Calculated properties

r2SCAN with semicore states gives a Ga atom (bonded to 4 O at 1.83 to 1.91 Å) in a-InGaZnO4 (low density, 4.75 g/cc) (quenched sample no. 4, free of defects) (remark: such values missed their lab check; a learned potential made the glass; the sign means little, as η is near 1) a nuclear quadrupole coupling constant C_Q of ⁷¹Ga of -17.4 MHz.